With HSE06, we obtain for Nb₃MoN₄ [P6̄m2, No. 187] a density of states within about 0.4 eV of the Fermi level of 0.250 states/eV per atom.

With HISS, we obtain for Mo3RuN4 [P-6m2] a density of states within about 0.4 eV of the Fermi level of 0.286 states/eV per atom.

Calculations on a Cd_Sb center in famatinite Cu₃SbS₄ [I4̄2m, No. 121] (1-in-4 replacement) with PBEsol yield a density of states within about 0.4 eV of the Fermi level of 0.454 states/eV per atom.

Calculations on an Au_Cu center in Y₂Rh₃Cu [R3̄m, No. 166] (1-in-4 replacement) with optB88-vdW yield a density of states within about 0.4 eV of the Fermi level of 0.743 states/eV per atom.

Calculations on Hg substituting for Zn (8-fold site) in Sc5CoZn4 [P4/mmm] (1 in 16) with r2SCAN+rVV10 yield a density of states within about 0.4 eV of the Fermi level of 0.658 states/eV per atom, a spin polarisation near the Fermi level of 4.23 % and a largest spin moment on one atom of 1.417 μB.

With r2SCAN, we obtain for Pt4Cu3Al3 [P1] a density of states within about 0.4 eV of the Fermi level of 0.379 states/eV per atom.

With HSE06, we obtain for SrMg₃Hf₂Zr₂Sb₈ [C2/m, No. 12] (remark: doubtful) a density of states within about 0.4 eV of the Fermi level of 0.186 states/eV per atom.

With BEEF-vdW, we obtain for a V_Pt× center (site 1 of 2) in K₃Pt₂O₄ [Cmcm, No. 63] (36-atom host supercell) a density of states within about 0.4 eV of the Fermi level of 0.625 states/eV per atom.

With r2SCAN, we obtain for In₂FeCo₉N₃ [P3̄m1, No. 164] a density of states within about 0.4 eV of the Fermi level of 0.458 states/eV per atom, a spin polarisation near the Fermi level of -60.73 %, a largest spin moment on one atom of 3.304 μB and an energy of mixing from FeCo3N and InCo3N in the Pm-3m structure of 2.468 meV/atom.

Calculations on a V_Ca× center in CaAg₅In [I4̄m2, No. 119] (28-atom host supercell) with GAM yield a density of states within about 0.4 eV of the Fermi level of 0.349 states/eV per atom.

With r2SCAN-L, we obtain for TiCoAl5 [P4/mmm] a density of states within about 0.4 eV of the Fermi level of 0.409 states/eV per atom.

With PBEsol, we obtain for a Ga_Sn center in SnGe₁₁ [C222, No. 21] (1-in-4 replacement) a density of states within about 0.4 eV of the Fermi level of 0.110 states/eV per atom.